crystal; space group; case; method; electron affinity (EA) [eV]
(100) Ba2MgS2I2 surface; I4/mmm, #139; 12.4 Å thin film; GGA-PBEsol; 2.44
TlAsS2; P-1, #2; sheet, 1L; r2SCAN+rVV10; 3.54
potassium zirconium fluoride KZrF5; Immm, #71; (001) surface plane, 4.6 Å thin film; vdW-DF2; 3.58
(100) Sr2Sb2Te surface; I4/mmm, #139; 8.6 Å thin film; v2-sregTM; 3.86
AgGaTe2; P21/c; (100) surface, 7.6 Å film; r²SCAN; 3.62
(100) K3F2Br surface; Immm, #71; 10.7 Å thin film; WC; 0.63
(100) TbOCl surface; P4/nmm, #129; 5.8 Å thin film; GGA-PBEsol; 3.87
Hf2ZrSnS8; C2/m; sheet, 2 layers; r2SCAN+D3(BJ); 5.56
(010) M'-type GdTaO4 surface; -; 16.4 Å thin film; GGA-PBEsol; 4.08
(101) K2MnCl4Br2 surface; I4/mmm, #139; 17.0 Å thin film; r²SCAN; 5.76
CsGaSe2; C2/c; (100) surface, 10.5 Å film; GGA-PBEsol; 2.76
orthorhombic SiAs2; Pbam; sheet, 3 layers; r2SCAN+D4; 3.92
Cd2SSe; Pmmn; (100) surface, 3.9 Å film; rMS-RPBEl; 3.90
indium telluride InTe; -; V_Te (q = 0) defect in a sheet, 36-atom simulation cell; DFT-LDA; 4.85
Pb3Zn2S5; C2/m; (010) surface, 8.2 Å film; HSEsol+SOC; 3.69
sodium indium selenide NaInSe2; R-3m, #166; (11-20) surface plane, 7.9 Å thin film; GGA-PBEsol; 3.65